Computed values

1. CuSnAs2 (I-42d): r2SCAN C11 76.2 GPa, C12 66.5 GPa, C13 60.6 GPa, C33 85.0 GPa, C44 22.1 GPa, C66 28.7 GPa
2. BiLa2H3 (No. 12): r2SCAN La 5d electron count per atom (filled states) 1.9, La 4f electron count per atom (filled states) 0.2, lanthanum 4f band centre (filled states only, valence band top at zero) -1.92 eV, Bi 6s electron count per atom (filled states) 1.6, bismuth 6s band centre (filled states only, valence band top at zero) -10.03 eV, Bi 6p electron count per atom (filled states) 3.7
3. Li2SO4 (No. 63): r2SCAN effective mass of electrons along the crystallographic c axis 0.64 m₀, electron mass parallel to the a-axis 0.64 m₀, electron mass parallel to the b-axis 0.68 m₀
4. MnTa3S6 (P6322): r2SCAN electric field gradient (EFG) Vzz at manganese nuclei -2.97 ×10²¹ V/m², asymmetry parameter of the electric field gradient at Mn 0.00, magnitude of CQ(Mn) 23.7 MHz, frequency of the uppermost Mn NQR line 7.11 MHz, electric field gradient (EFG) Vzz at sulfur nuclei 2.79 ×10²¹ V/m², asymmetry parameter of the electric field gradient at S 0.60
5. HfY2LaN4 (No. 10): r2SCAN electric field gradient (EFG) Vzz at lanthanum nuclei -14.3 ×10²¹ V/m², asymmetry parameter of the electric field gradient at La 0.15, magnitude of CQ(La) 71.2 MHz, frequency of the uppermost La NQR line 15.2 MHz, electric field gradient (EFG) Vzz at hafnium nuclei -12.7 ×10²¹ V/m², asymmetry parameter of the electric field gradient at Hf 0.31
6. Ag2CuPTe4 (I-4): r2SCAN+rVV10 density of states at the Fermi level with spin-orbit coupling 0.018 per eV per atom
7. BaPd3Si2 (P6/mmm): r2SCAN E_form -0.67 eV/atom
8. AlBiO3 (No. 140): r2SCAN shifted to the HSE06 gap with spin–orbit coupling ordinary refractive index at 589 nm 2.91, c-axis refractive index at 589 nm 2.82
9. Sr2GdTaO6 (C2/m): r2SCAN magnitude of CQ(Gd) 226 MHz, frequency of the uppermost Gd NQR line 114 MHz, electric field gradient (EFG) Vzz at tantalum nuclei -3.92 ×10²¹ V/m², asymmetry parameter of the electric field gradient at Ta 0.52, magnitude of CQ(Ta) 300 MHz, frequency of the uppermost Ta NQR line 62.5 MHz
10. Zn2AuMg5 (No. 140): r2SCAN mean interband ε″ (800–2500 nm) 88
11. Ba2Zn3InAl4 (P-4m2): r2SCAN interband imaginary permittivity ε″ at 0.5 eV 43, interband imaginary permittivity ε″ at 0.75 eV 27, interband imaginary permittivity ε″ at 1 eV 16, interband imaginary permittivity ε″ at 1.25 eV 15, interband imaginary permittivity ε″ at 1.5 eV 17, interband imaginary permittivity ε″ at 2 eV 23
12. Rh4Ni5V4 (No. 87): r2SCAN interband imaginary permittivity ε″ at 3 eV 24, interband imaginary permittivity ε″ at 5 eV 7.8